First-principles data

[r²SCAN] Ac₂FeN₃ (Immm, orthorhombic), substitutional O impurity at the N site (ON) (next to 2 Fe), site fraction 1/18: substitution energy = -3.24 eV
[PBEsol] AgGa₄Al₃ (C2/m, monoclinic), (010)-oriented surface, 4.3-Å-thick slab: workfunction = 4.44 eV